DFT results

formula & case & functional & remark & ΔE_ZPE for the activation energy of diffusion [eV] \\
\hline
one sulfur atom introduced into the amorphous TiN structure & ensemble average over cells & r2SCAN meta-GGA & not checked against measurements; a site's energy may be too low, if the glass itself settled; a most stable site has a host atom moved to another place, and a lower one may have been missed; an unconverged hop may be higher; one hop may have a higher saddle; a learned potential made the glass & 0.00 \\